Calculations on one F atom replacing one O atom in a-In₂O₃ (at an O site originally bonded to In at 2.10 Å, In at 2.18 Å, In at 2.21 Å, In at 2.22 Å, Fermi level at the conduction band minimum, against ½F2 and ½O2) with DD-PBE0 (remark: a learned potential made the glass; not checked against measurements; one site in one model) yield a defect formation energy E^f[X^q] for q = +1 of -1.07 eV.

With binary-encounter-Bethe (BEB) theory on Hartree-Fock orbitals with an ωB97M-V threshold, we obtain for gaseous B(iPr)Cl2 (name: dichloro(isopropyl)borane) (remark: not checked against measurements) a total electron-impact ionization cross section at 12 eV of 0.131 Å², a total electron-impact ionization cross section at 15 eV of 1.33 Å², a total electron-impact ionization cross section at 20 eV of 4.88 Å², a total electron-impact ionization cross section at 30 eV of 10.1 Å², a total electron-impact ionization cross section at 50 eV of 14.5 Å² and a total electron-impact ionization cross section at 70 eV of 15.5 Å².

Calculations on the aqueous cleavage of the Si-O bond of Si(CH(CH3)2)(OH)2-OSiH3 (a cluster model of a low-k film or a silane's monolayer) by F⁻ (3 further explicit waters, etchant at 1 mol/L, associative path) with ωB97M-V/C-PCM//B3LYP-D4 (remark: this method missed its lab check; the change with temperature is unreliable) yield a per-bond log10 TST rate (rate in s⁻¹) for 1 M etchant at T = 80 °C of 1.0.

Calculations on an isolated Rh adatom on Rh(111) with 0.25 ML of Ta substituted into the surface layer with RPBE (remark: the same calculation in r2SCAN+rVV10 missed its lab check on metal adatoms; the program warned about an electronic state; the added element's arrangement is assumed) yield an E_ads (vs. isolated atom, negative = bound) of -4.421 eV.

Calculations on gaseous PMe2(NHtBu) (name: (tert-butylamino)dimethylphosphine) with ωB97M-V//ωB97X-D3(BJ) yield an energy change on structural relaxation of the cation after vertical ionization of -1.22 eV.

Calculations on the aqueous cleavage of the Hf-O bond of Hf(OH)3-OY(OH)2(H2O) (a cluster model of doped or mixed HfO2) by acid hydrolysis with H3O⁺ (3 further explicit waters, etchant at 1 mol/L, hydrolysis) with ωB97M-V/SMD//B3LYP-D4 (remark: this method missed its lab check; the change with temperature is unreliable; the metal has fewer neighbors than in many solids, so may react far more easily than its film; the metal may hold too few waters; ωB97M-V's barriers on metals are below measured ones; forms with a further bridge, which can be much lower, were left out) yield a ΔG‡(80 °C, largest rise from reactants or any earlier minimum) of 39.2 kJ/mol, a per-bond log10 TST rate (rate in s⁻¹) for 1 M etchant at T = 80 °C of 7.1, a ΔG‡(160 °C, largest rise from reactants or any earlier minimum) of 38.9 kJ/mol and a per-bond log10 TST rate (rate in s⁻¹) for 1 M etchant at T = 160 °C of 8.3.

With transition-state theory on HSE06-D3(BJ)//r2SCAN+rVV10, we obtain for pyrrole adsorbed on amorphous Si₃N₄ with 4.3×10¹⁴ cm⁻² NH₂ and 4.3×10¹⁴ cm⁻² NH (1.16 nm² cell) (remark: not checked against measurements; one patch of a glass that a learned potential made; the slab has a lower form) an Arrhenius activation energy for molecular desorption (250 °C) of 0.75 eV, a log10 of the rate coefficient for molecular desorption in s⁻¹ at 150 °C of 7.2, a log10 of the rate coefficient for molecular desorption in s⁻¹ at 250 °C of 8.9, a log10 of the rate coefficient for molecular desorption in s⁻¹ at 350 °C of 10.1 and a log10 of the rate coefficient for molecular desorption in s⁻¹ at 450 °C of 10.9.

Calculations on HfCl4 adsorbed on a full inhibitor layer of butanethiol (bound by BuSH → C4H9S* + H*; 2.5 per nm²), less one molecule per cell, on TiC (100), bare (1.21 nm² cell, gas at 10 Pa) with transition-state theory on rev-vdW-DF2//r2SCAN+rVV10 (remark: not checked against measurements; with estimated vibrations) yield a log10 θ_mol,eq (fractional, non-reactive) at 250 °C of 0.0.

Calculations on a vacant Ru site in ruthenium aluminide (RuAl) [Pm3̄m, #221] with DFT (r2SCAN) (remark: this method missed its lab check on diffusion in compounds; uses lower magnetic states in which it wasn't relaxed) yield an effective formation energy at 300 °C and exact stoichiometry of 1.53 eV.

With rev-vdW-DF2, we obtain for the reaction Ru(hfac)2* + H* → Ru(hfac)* + Hhfac* on Ru(0001) (Hhfac: hexafluoroacetylacetone (enol), hfac: hexafluoroacetylacetonate) (remark: this method puts whole depositions too far uphill) a surface reaction energy ΔE, each adsorbate in its own cell of 0.87 eV.

With r2SCAN with half a core hole, we obtain for the mean spectrum of 8 random O atoms in amorphous In-Ga-Zn oxide (In:Ga:Zn = 2:1:1) (defect-free, quenched sample 4, 1 eV broadening, energy scale calibrated to ZnO's measured peak) (remark: such values missed their lab check; a learned potential made the glass) an O K-edge onset energy (σ = 0.25 Mb) of 531.52 eV, a spectral centroid Ec of the oxygen K-edge absorption in the range 528 to 548 eV of 538.65 eV, an E_peak (O K-edge XAS, peak 1 of 3) of 533.3 eV, an energy of the 2nd of 3 peaks in the O K-edge XANES of 535.4 eV and a position of the 3rd of 3 oxygen K-edge X-ray absorption peaks of 539.8 eV.

Calculations on substitutional S on one Si site 0.5 Å below the Si-terminated (112) surface of tetragonal WSi₂ (S relaxes off the site) with BEEF-vdW on rescaled rev-vdW-DF2 geometries (remark: the same calculation in rev-vdW-DF2 missed its lab check on pure metals; metastable, as a structure with a displaced host atom lies lower) yield a substitution energy of S for Si (S referenced to gas-phase H₂S minus H₂, Si to solid Si) of -0.64 eV and a segregation energy relative to the equivalent site 4.4 Å below the surface (negative if this site is favored) of -1.91 eV.